Computed values

According to rev-vdW-DF2//r²SCAN+rVV10, the reaction Fe* + BCl3(g) → [1 B in Fe's place]* + FeCl3(g) at a top Fe atom (originally bonded to 5 O) on bare alpha-Fe$_2$O$_3$(01$\bar{1}$2) (1.35 nm² surface cell) (remark: not checked against measurements) has a reaction energy of the conversion of -0.13 eV.
According to rev-vdW-DF2//r²SCAN+rVV10, the reaction Cu* + HfCl4(g) → [1 Hf in Cu's place, with 3 Cl adsorbed]* + CuCl(g) at a top Cu atom (originally bonded to 1 O) on adsorbate-free Cu$_2$O(111) (1.24 nm² surface cell) (remark: not checked against measurements; a state may be metastable) has a reaction energy of the conversion of -1.14 eV.
At the r²SCAN+rVV10 level, the reaction Sn* + GeCl4(g) → [1 Ge in Sn's place]* + SnCl4(g) at a top Sn atom (originally bonded to 5 O) on bare (110) surface of rutile SnO$_2$ (1.29 nm² surface cell) (remark: not checked against measurements; sensitive to the slab's thickness) shows a reaction energy of the conversion of 0.32 eV.
At the ωB97M-V//r²SCAN+rVV10 level, the reaction Y* + SnCl4(g) → [1 Sn in Y's place, with 1 Cl adsorbed]* + YCl3(g) at a top Y atom (originally bonded to 5 O) on clean Y$_2$O$_3$(111), bixbyite (D5_3) structure (1.94 nm² surface cell) (remark: not checked against measurements) shows a reaction energy of the conversion of -0.73 eV.
At the ωB97M-V//r²SCAN+rVV10 level, the reaction Ge* + SiCl4(g) → [1 Si in Ge's place]* + GeCl4(g) at a top Ge atom (originally bonded to 5 O) on bare rutile GeO2(110) (1.43 nm² cell) (remark: not checked against measurements; sensitive to the slab's thickness) shows a reaction energy of the conversion of -1.15 eV.